Calculated properties

DFT-PBEsol predicts that CoV₂MnMo₂ (#12) has a calculated band gap of 0.00 eV.
hybrid DFT (HSE06) gives the (010) surface plane of AlRu₃Sc₂ (#65) (6.6 Å slab) a calculated band gap of 0.00 eV.
MS0 predicts that the (112̄0) surface plane of AuAgCa₂As₂ (#187) (4.4 Å slab) has a calculated band gap of 0.66 eV.
r2SCAN+D4 gives the (100) surface plane of CuFrO₂ (#63) (5.5 Å slab) a calculated band gap of 1.35 eV.
hybrid DFT (HSE06) gives the (110) surface of TiNbRu2 (P4/mmm) (4.3 Å film) a calculated band gap of 0.00 eV.
DFT (r2SCAN) gives a (110)-cut slab of InPdPtY (thickness ~12 Å, Al replacing the outermost In atoms) a calculated band gap of 0.00 eV.
r2SCAN+rVV10 gives the (11-20) surface of Ta2MoN3 (P-6m2) (4.4 Å film) a calculated band gap of 0.00 eV.
DFT-PBEsol predicts that the (010) surface of Pb4SnS4Se (Imm2) (11.8 Å film) has a calculated band gap of 0.88 eV.